DFT results

formula & case & method & remark & stable charge q between the valence and conduction band edges of a-In2O3 [e] \\
\hline
oxygen vacancy near the a-HfO2/a-In2O3 interface & 0.0 Å into the amorphous HfO2 from interface 1, at a site bonded to 3 Hf + 1 In & HSE06 & one site in one model; shallow levels aren't counted; a lower structure may be missing & 2 \\